r2SCAN+U gives K2CoMnF6 (potassium cobalt manganese fluoride) in P4/mmm, #123 a density of 3.61 g/cm³ and an energy above competing phases of 2 meV/atom.